## GeBi4Te7 (P-3m1, no. 164)
DFT-LDA results
lowest optical phonon at the zone centre (negative if imaginary): 19.01 cm⁻¹

## MgRuCuSi (F-43m)
AM05 results
density of states within about 0.2 eV of the Fermi level: 0.432 states/eV per atom
mean Fermi velocity: 6.382 10⁵ m/s

## Ti8Pd intermetallic (I4/mmm, no. 139)
optB88-vdW results
remark: doubtful: it includes the strain energy of another functional's geometry
formation energy: -0.1 eV per atom

## HfSn4Se9Te (P3m1)
r²SCAN results
density of states within about 0.4 eV of the Fermi level: 0.084 states/eV per atom